Computed values

the reaction CH3CH2OH* → CH3CHOH* + H* on Mo(110) precovered with 10.7 F per nm², 1.12 nm² cell
functional: RPBE//rev-vdW-DF2
remark: the layer rearranges into a higher form than its reference, and a lower one may exist; the layer has a lower arrangement that the search missed; the barrier may be too high, as the path starts above the reactants' lowest state
transition-state energy relative to the separately adsorbed products: 1.08 eV

reaction H2O* + O* → 2 OH* on Ru(0001) precovered with 11.8 O per nm², surface cell area 1.02 nm²
functional: optB88-vdW//rev-vdW-DF2
remark: the same calculation in rev-vdW-DF2 missed its lab check on clean surfaces' barriers
transition-state energy relative to the separately adsorbed products: 0.53 eV
change in apparent activation energy relative to the clean surface, both measured from the gas phase: 1.24 eV